rev-vdW-DF2 gives Co(tmeda)Cl adsorbed on Co/Si-terminated CoSi2(110) (tmeda: tetramethylethylenediamine) (remark: some starts fell apart, so it may be short-lived) a shortest bond from adsorbate Co to surface Si of 2.23 Å, a shortest bond from adsorbate Co to surface Co of 2.52 Å, a shortest bond from adsorbate Cl to surface Co of 2.27 Å, a longest Co-N bond length within the adsorbate of 2.20 Å, a longest C-N bond length within the adsorbate of 1.49 Å and a C-C bond length within the adsorbate of 1.51 Å.